First-principles data

| formula | symmetry | case | functional | remark | result |
|---|---|---|---|---|---|
| a-InGaZnO (In:Ga:Zn = 5:1:6) | - | O atom (bonded to 1 In and 2 Zn; to 1 In and 3 Zn without the defect; 2.85 Å from the defect) at interstitial H (charge +1; as a hydroxyl; nearest metals Zn at 2.4 Å, Zn at 2.6 Å, In at 2.7 Å, In at 2.9 Å and Zn at 3.0 Å) | HSE06 on r2SCAN geometries | such values missed their lab check; a learned potential made the glass; the sign means little, as η is near 1 | electric quadrupole coupling constant C_Q of the O-17 nucleus -3.01 MHz |
| amorphous In-Ga oxide (In:Ga = 2:1) | - | Ga atom (bonded to 5 O at 1.87 to 1.96 Å), defect-free, quenched sample 1 | r2SCAN | such values missed their lab check; a learned potential made the glass | nuclear quadrupole coupling constant C_Q of ⁷¹Ga 12.2 MHz; electric-field-gradient (EFG) asymmetry η 0.38 |
| Ru_Hf in free-standing monolayer 1T-HfS2 | - | - | r2SCAN+rVV10 + SOC | an unsure charge correction; such values missed their lab check | double donor level (2+/+) above Ev -1.15 eV; double donor level (2+/+) below Ec 2.72 eV; defect level ε(+2/+1) with respect to the vacuum level -7.79 eV |
| an extra Ru atom in amorphous Y2Si2O7 | - | charge +2, mean over cells | r2SCAN | a learned potential made the glass | Ru Bader charge, transition-state configuration of migration 1.04 e; M_tot (migration transition state) 2 μB; distance from Ru to its nearest atom at the transition state of migration 1.99 Å; glass strain energy at the top of the migration barrier 3.65 eV |
| Sn(NH2)2 + NH2 dissociation channel of the isolated Sn(NH2)3 molecule | - | - | CCSD(T)//ωB97X-D3(BJ) | not checked against measurements | bond dissociation energy D_0 1.21 eV |
| c-ZrO2 (111) slab in vacuum (Fm-3m, 3 cation layers) | - | adsorbate-free, no symmetry breaking allowed | HSE06 on r2SCAN+rVV10 geometries | this method missed its lab check; keeps its phase only while its symmetry is held; the k-mesh can miss a band edge | IP (bulk VBM, average of both sides) 7.80 eV |
| BMe3 adsorbed on bare Ir(111) | - | coverage 0.98 per nm², intact | r2SCAN+rVV10 | at best metastable, as a reacted form is lower in r2SCAN+rVV10 | net QTAIM charge of the adsorbate 0.02 e; change in surface work function due to the adsorbate -1.14 eV |
| pristine (0001) facet of Ru | - | ordered monolayer of the thiol C10H5F17S (R-SH → RS* + ½ H2, R = 1H,1H,2H,2H-perfluorodecyl), coverage 2.27 molecules nm⁻², 1 per surface cell | optB88-vdW on rev-vdW-DF2 geometries | not checked against measurements | monolayer formation energy per molecule from the uncoated substrate and the vapor (negative values favorable) -3.10 eV |
| 4L-MoS2 in the AbA-BcB-AbA-BcB configuration | - | stacking order: bottom → top, anions: uppercase | rev-vdW-DF2 with spin-orbit coupling | not checked against measurements | difference in mean electrostatic potential at the atomic sites (layer 2 minus layer 1, counted from the bottom) -51.2 mV; difference in mean electrostatic potential at the atomic sites (layer 3 minus layer 2, counted from the bottom) 60.1 mV; difference in mean electrostatic potential at the atomic sites (layer 4 minus layer 3, counted from the bottom) -70.0 mV |
| RuAl | Pm-3m | Ru vacancy at the antiphase boundary on (110), with a shift of 1/2[1-11], after sliding sideways from the ideal structure | PBEsol on r2SCAN geometries | not checked against measurements | ΔE_seg (site adjacent to the fault plane, nearest position, negative = segregation favored) 0.471 eV; E_seg at the most stable site near the fault, negative for binding -0.045 eV |
| 0.5 ML O(3-fold hollow)/Mo(110)-(2×1) | - | C atom (bonded to 3 H and C; one of 2 alike) of intact adsorbed iPrOH, 0.89 nm⁻² coverage | PBEsol ΔSCF on r2SCAN+rVV10 geometries | the hole is probably overscreened in this small cell | C 1s core-level binding energy relative to EF (calibrated against one experimental peak) 285.32 eV |
| the gas-phase ion-pair formation e⁻ + CH3CO → CO⁺ + CH3⁻ + e⁻ | - | parent molecule: acetyl radical | CCSD(T)//ωB97X-D3(BJ) | not checked against measurements | thermodynamic threshold (T = 0 K) 14.31 eV |
| Lu-substituted wurtzite AlN (16.7% cation-site substitution) | - | σ = 0, Al40Lu8N48 SQS (one configuration), homogeneous P reversal, wurtzite → h-BN-like → inverted wurtzite | r2SCAN+rVV10 | - | volume per cation at the transition state 21.36 Å^3; c/a ratio at the saddle point 1.274; calculated band-gap energy (at the transition state) 2.75 eV |
| otherwise clean Si(001)-2×1 in which one C atom sits in the nearest like top site that has no bond to the site | - | reaction SiH2Cl* → SiH2* + Cl* (decomposition of an adsorbed fragment; the group's Cl moves to a surface Si atom that is three or more bonds from its site, and its Si atom bonds to a surface Si atom that is two bonds from its site) at the two atoms of one dimer (Si-SiH2Cl and Si-Cl), cell cross-section 2.36 nm² parallel to the surface | transition-state theory on r2SCAN+rVV10 | this method missed its lab check on barriers; a state with two lone dangling bonds may have a lower, spin-polarized form | log k (base 10, s⁻¹), 400 °C 7.3; log k (base 10, s⁻¹), 600 °C 8.4; log k (base 10, s⁻¹), 800 °C 9.0; log k (base 10, s⁻¹), 1000 °C 9.5 |
| D022-TiGa3 | I4/mmm, No. 139 | - | TASK | not checked against measurements | ρ₀λ product along a (constant mean free path approximation) 14.0 ×10⁻¹⁶ Ω m²; ρλ along the c axis at constant λ 14.9 ×10⁻¹⁶ Ω m²; direction-averaged ρ₀λ product (constant mean free path approximation) 14.3 ×10⁻¹⁶ Ω m² |
| H at an interstitial site in amorphous InGaZnO4 formed by cooling at 3 K/ps | - | - | HSE06 (relaxed in HSE06) | a learned potential made the glass; not checked against measurements; the RPA puts such levels lower in energy; some of its traps are shallow in r2SCAN, and may ionise in a larger cell | site-to-site standard deviation of the +1/-1 thermodynamic transition level 0.18 eV; spread (1σ) of the +1/-1 defect transition level over sites, once any downhill hop has occurred in each charge state 0.18 eV |
| unsupported 12-cation-layer slab model of the (10-10) surface of α-Al2O3 (corundum, R-3c) | - | both surfaces with 3 × (2 F in place of one O) per 62 Å² cell each, indexed to a 4.8 Å × 4.8 Å × 13.0 Å cell | r2SCAN+rVV10 | not checked against measurements | interlayer spacing between cation layers 1 and 2 (numbered from the surface, averaged over both faces) 1.368 Å; interlayer spacing between cation layers 2 and 3 (numbered from the surface, averaged over both faces) 1.394 Å; interlayer spacing between cation layers 3 and 4 (numbered from the surface, averaged over both faces) 1.357 Å; interlayer spacing between cation layers 4 and 5 (numbered from the surface, averaged over both faces) 1.377 Å; interlayer spacing between cation layers 5 and 6 (numbered from the surface, averaged over both faces) 1.368 Å; interlayer spacing between cation layers 6 and 7 (numbered from the surface, averaged over both faces) 1.374 Å |
| gaseous SiHFClBr | - | name: bromochlorofluorosilane | CCSD(T)//ωB97X-D3(BJ) | - | IE_v 11.49 eV; adiabatic ionisation energy 11.06 eV |
| pair of neutral C and Ne atoms in vacuum | - | pair energy minus the sum of the isolated-atom energies, lowest state found | scalar-relativistic MP2 | not checked against measurements | interatomic potential at 1.3 Å 3.678 eV; interatomic potential at 1.4 Å 2.632 eV; interatomic potential at 1.5 Å 1.888 eV; interatomic potential at 1.6 Å 1.346 eV; interatomic potential at 1.8 Å 0.660 eV; interatomic potential at 2 Å 0.303 eV |
| cleavage of the Si–N bond of the silicon nitride cluster model SiF3-NHSiH3 by NH3 in aqueous solution | - | extra explicit waters: 3, etchant: 1 M, mechanism: associative | B3LYP-D4/C-PCM | this method missed its lab check; ωB97M-V's Si-N barriers are far below those from measured etch rates | Gibbs free energy increase at 25 °C between the two points that define the ωB97M-V barrier 56.3 kJ/mol |
| hydroxylated monoclinic-phase HfO2 (-111), OH site density 2.3 per nm² terminal plus 2.3 per nm² bridging | - | reaction O-H* + GaEt3 → O-GaEt2* + C2H6 (first ligand exchange), cell cross-section 1.31 nm² parallel to the surface | r2SCAN+rVV10 | not checked against measurements | energy of adsorption before reaction, with negative values for bound states -1.61 eV; energy of the separated products relative to the separated reactants, at the best site found -2.52 eV |
| rutile-phase TiO2 | - | single-domain C2/m phase at 0 K, (111) thin film with -0.5% in-plane biaxial strain, axes as in undistorted rutile, a ≤ b, strain held fixed | r2SCAN+rVV10 with PBEsol's Born charges and ε∞ | this method missed its lab check; functionals disagree over twofold along one direction; undoped rutile TiO2 comes out much too soft | ⟨εs⟩ 270; out-of-plane static dielectric constant 356; static εr (E ∥ a) 230; static relative permittivity along the b axis 230; zero-frequency relative permittivity for E ∥ c 352 |
| amorphous In-Zn mixed oxide with a molar In-to-Zn ratio of 1:1 | - | In atom (bonded to 5 O; to 6 O without the defect; 3.19 Å from the defect) at an O vacancy holding two H (charge +2; as one H on metal and a hydroxyl; the missing O was bonded to 4 In; nearest metals In at 2.0 Å, In at 2.1 Å, In at 2.4 Å, In at 2.6 Å and In at 3.5 Å) | r2SCAN | not checked against measurements; a learned potential made the glass; without the cell's charged background, about 0.2 eV higher per unit of positive charge; with the core hole its sign may differ | initial-state In 1s core-level shift (CLS) from the mean In binding energy in the defect-free film 0.27 eV; initial-state contribution to the In 1s binding energy shift, referenced to the same atom with no defect present 0.24 eV |
| methylated amorphous SiO2 (a model of SiOCH), with 2.8 Si-CH3 and 1.4 OH per nm² | - | reaction O-H* + MoOF4 → O-MoF4(OH)*, 1.45 nm² cell, gas at 10 Pa | transition-state theory on HSE06-D3(BJ)//r2SCAN+rVV10 | r2SCAN+rVV10 missed its lab check on sticking probabilities; a higher saddle may lie on the way; an unconfirmed saddle; one patch of a glass that a learned potential made; the slab may have a lower form; with estimated vibrations | log k (base 10, k in s⁻¹) for the surface reaction from the adsorbed state at 250 °C -2.2 |
| otherwise H-terminated Si(110) | - | reaction GeCl2(g) → GeCl2* (addition to dangling bonds; the Ge atom bridges the two sites) at two bonded surface atoms (bare Ge and bare Ge), cell cross-section 1.25 nm² parallel to the surface | transition-state theory on RPBE//r2SCAN+rVV10 | r2SCAN+rVV10 missed its lab check on barriers; a barrierless path may exist | log₁₀ of the rate of crossing the barrier from the gas, per free site, in s⁻¹, at p = 1 Torr and T = 400 °C 0.6; log₁₀ of the rate of crossing the barrier from the gas, per free site, in s⁻¹, at p = 1 Torr and T = 600 °C 0.8; log₁₀ of the rate of crossing the barrier from the gas, per free site, in s⁻¹, at p = 1 Torr and T = 800 °C 1.0; log₁₀ of the rate of crossing the barrier from the gas, per free site, in s⁻¹, at p = 1 Torr and T = 1000 °C 1.1 |
| N on O's site in amorphous In-Ga-Zn oxide (In:Ga:Zn = 1:4:1) | - | charge +1, as N bonded to an O, with O bonded to Ga at 1.83 Å, Ga at 2.05 Å, and N bonded to Ga at 1.87 Å, Ga at 2.07 Å, In at 2.18 Å | r2SCAN | a learned potential made the glass | O-N bond length 1.512 Å; highest defect-mode frequency in the harmonic, fixed-host approximation 823 cm^-1; QTAIM charge of that O atom -0.93 e; QTAIM charge of that N atom -0.90 e |
| wurtzite BeO | - | Hf_Be defect | DD-RSH-CAM | - | ZPL energy for hole capture by the +1 charge state 7.04 eV; lattice relaxation energy for hole capture by the +1 charge state 1.24 eV; ⟨ħω⟩ (h⁺ capture, initial q = +1) 105 meV; Huang–Rhys factor (lower bound) for hole capture in the +1 charge state 11.8; classical energy barrier for hole capture by multiphonon emission at charge +1 6.78 eV; vertical emission energy for radiative hole capture by the +1 state 5.80 eV |
| Al3 Hf1 | I4/mmm, No. 139 | Hf_Al defect, Al site, Wyckoff position 4d, Al3Ti-type (D0_22) | RPBE + defect scattering theory | not checked against measurements | average residual resistivity per at.% over crystal directions, dilute limit 31.3 μΩ cm per at.% |
| porous carbon-doped oxide (SiCOH) with a methyl-to-silicon ratio of 2:3 (Si27C18O45H54 supercell) | - | reaction Si-CH3 + H2O → Si-OH + CH4 of one molecule with one Si-CH3 bond, attack at the Si of one SiO3C1 unit, 1.84 Å bond taken as typical, leaving C attached to 3 H and 1 Si at 111°, 111° and 112° to this bond | r2SCAN+rVV10 | this method missed its lab check on reaction energies; the glass is a bond-switching model | ΔE_rxn (vs. free molecule + empty glass, by-product removed to the gas phase, negative = favourable) -1.20 eV |
| a-InGaZnO (In:Ga:Zn = 4:1:1) | - | O atom (bonded to 3 In and 1 Zn at 2.03 to 2.33 Å), defect-free quenched configuration #4 | LAK on r2SCAN geometries | such values missed their lab check; a learned potential made the glass | electric quadrupole coupling constant C_Q of the O-17 nucleus 1.73 MHz |
| the gas-phase dissociative electron attachment e⁻ + AlMe2(tBu) → AlMe2 + tBu⁻ | - | - | ωB97M-V//ωB97X-D3(BJ) | not checked against measurements | thermodynamic threshold (T = 0 K) 3.18 eV |
| gaseous SiHCl2I | - | name: dichloroiodosilane | ωB97X-D3(BJ) | - | net Hirshfeld charge on the Si atom 0.30 e; net Hirshfeld charge on the H atom -0.05 e; Hirshfeld charge q(Cl) per atom -0.10 e; net Hirshfeld charge on the I atom -0.04 e |